At the HSE level, free-standing monolayer 1T-HfSe2 (remark: such values missed their lab check) shows a valence band maximum relative to the vacuum level of -6.14 eV.

At the dielectric-dependent range-separated hybrid r²SCAN level, free-standing monolayer WS2 (2H) under 2% biaxial compression (remark: such values missed their lab check) shows a valence band maximum relative to the vacuum level of -6.36 eV.

At the r²SCAN+rVV10 level, chlorinated rutile TiO2(110), with 2.6 terminal Cl and 2.6 bridging Cl per nm² (remark: a thin slab's edges, which may be those of its other face) shows a valence band maximum relative to the vacuum level of -8.24 eV.

At the r²SCAN+rVV10 with spin–orbit coupling level, free-standing monolayer WSe2 (2H) under 2% biaxial compression (remark: such values missed their lab check) shows a valence band maximum relative to the vacuum level of -5.03 eV.

According to rev-vdW-DF2, free-standing monolayer SnO (remark: such values missed their lab check) has a valence band maximum relative to the vacuum level of -5.58 eV.

At the HSE06+D3(BJ)//r²SCAN+rVV10 level, bare α-Al2O3(0001) (remark: a thin slab's edges, which may be those of its other face) shows a valence band maximum relative to the vacuum level of -7.36 eV and a conduction band minimum relative to the vacuum level of -1.19 eV.

At the r²SCAN+rVV10 level, Si(111), with one F on each top Si atom (remark: an idealized termination; a thin slab's edges, which may be those of its other face) shows a valence band maximum relative to the vacuum level of -6.69 eV and a conduction band minimum relative to the vacuum level of -5.53 eV.

According to rev-vdW-DF2, free-standing monolayer TiS3 (remark: such values missed their lab check) has a valence band maximum relative to the vacuum level of -5.58 eV.

According to rev-vdW-DF2, free-standing monolayer SnS (puckered) (remark: such values missed their lab check) has a valence band maximum relative to the vacuum level of -4.79 eV.

At the r²SCAN+rVV10 level, bare β-Si3N4(10-10) (remark: a thin slab's edges, which may be those of its other face) shows a valence band maximum relative to the vacuum level of -5.13 eV and a conduction band minimum relative to the vacuum level of -3.23 eV.

At the r²SCAN+rVV10 level, amorphous SiO2 with 4.1 OH per nm² (remark: one small patch, and a learned potential made the glass; the surface is metastable, as it has a lower form; a thin slab's edges, which may be those of its other face) shows a valence band maximum relative to the vacuum level of -8.15 eV and a conduction band minimum relative to the vacuum level of -1.93 eV.

At the r²SCAN+rVV10 level, 4H-SiC(0001), with one OH on each top Si atom (remark: an idealized termination; a thin slab's edges, which may be those of its other face) shows a valence band maximum relative to the vacuum level of -5.78 eV and a conduction band minimum relative to the vacuum level of -3.00 eV.

At the r²SCAN+rVV10 level, Ge(100)-(2×1), with one H on each dimer atom (remark: a thin slab's edges, which may be those of its other face) shows a valence band maximum relative to the vacuum level of -4.90 eV and a conduction band minimum relative to the vacuum level of -3.54 eV.

At the HSE level, free-standing monolayer 2H-MoS2 (remark: such values missed their lab check) shows a valence band maximum relative to the vacuum level of -6.38 eV.

At the r²SCAN+rVV10 level, hydroxylated tetragonal SrTiO3(001), SrO-ended, with 3.3 OH that bridge two Sr and 3.3 lattice OH per nm² (remark: the real surface's reconstruction is left out; the surface is metastable, as it has a lower form; a thin slab's edges, which may be those of its other face) shows a valence band maximum relative to the vacuum level of -4.85 eV and a conduction band minimum relative to the vacuum level of -2.36 eV.

At the dielectric-dependent range-separated hybrid r²SCAN level, free-standing monolayer 2H-MoSe2 (remark: such values missed their lab check) shows a valence band maximum relative to the vacuum level of -5.99 eV.

According to r²SCAN+rVV10, bare MgO(100) (remark: a thin slab's edges, which may be those of its other face) has a valence band maximum relative to the vacuum level of -5.46 eV and a conduction band minimum relative to the vacuum level of -1.36 eV.

At the r²SCAN+rVV10 level, bare monoclinic ZrO2(-111) (remark: a thin slab's edges, which may be those of its other face) shows a valence band maximum relative to the vacuum level of -6.85 eV and a conduction band minimum relative to the vacuum level of -2.73 eV.

According to r²SCAN+rVV10, diamond(100)-(2×1), with one H on each dimer atom (remark: a thin slab's edges, which may be those of its other face) has a valence band maximum relative to the vacuum level of -4.39 eV.

According to r²SCAN+rVV10, free-standing monolayer WSi2N4 (remark: such values missed their lab check) has a valence band maximum relative to the vacuum level of -5.22 eV.

According to r²SCAN+rVV10, amorphous HfO2 with 6.7 OH per nm² (remark: one small patch, and a learned potential made the glass; a thin slab's edges, which may be those of its other face) has a valence band maximum relative to the vacuum level of -5.68 eV and a conduction band minimum relative to the vacuum level of -1.40 eV.

According to HSE06+D3(BJ)//r²SCAN+rVV10, bare GaN(10-10) (remark: a thin slab's edges, which may be those of its other face) has a valence band maximum relative to the vacuum level of -6.27 eV and a conduction band minimum relative to the vacuum level of -3.46 eV.

At the r²SCAN+rVV10 level, free-standing monolayer InSe (remark: such values missed their lab check) shows a valence band maximum relative to the vacuum level of -6.27 eV.

According to r²SCAN+rVV10, AlN(0001), with OH on three in four of the top Al atoms and H2O on the rest (remark: the slab has an unscreened polarization field; the surface is metastable, as it has a lower form; a thin slab's edges, which may be those of its other face) has a valence band maximum relative to the vacuum level of -6.90 eV.

According to r²SCAN+rVV10, fluorinated rutile SnO2(110), with 4.7 terminal F and 4.7 bridging F per nm² (remark: a thin slab's edges, which may be those of its other face) has a valence band maximum relative to the vacuum level of -9.93 eV and a conduction band minimum relative to the vacuum level of -7.77 eV.

At the dielectric-dependent range-separated hybrid r²SCAN level, free-standing monolayer 1T-PtSe2 (remark: such values missed their lab check) shows a valence band maximum relative to the vacuum level of -6.44 eV.

According to HSE, free-standing monolayer 1T-SnSe2 (remark: such values missed their lab check) has a valence band maximum relative to the vacuum level of -6.58 eV.

According to rev-vdW-DF2, free-standing monolayer SnSe (puckered) (remark: such values missed their lab check) has a valence band maximum relative to the vacuum level of -4.53 eV.

According to r²SCAN+rVV10 with spin–orbit coupling, free-standing monolayer GaS (remark: such values missed their lab check) has a valence band maximum relative to the vacuum level of -6.49 eV.

According to dielectric-dependent range-separated hybrid r²SCAN, free-standing monolayer GeS (puckered) (remark: such values missed their lab check) has a valence band maximum relative to the vacuum level of -6.14 eV.

According to r²SCAN+rVV10, free-standing monolayer MoSi2N4 (remark: such values missed their lab check) has a valence band maximum relative to the vacuum level of -5.47 eV.

According to r²SCAN+rVV10, free-standing monolayer ZrNCl (β) (remark: such values missed their lab check) has a valence band maximum relative to the vacuum level of -6.95 eV.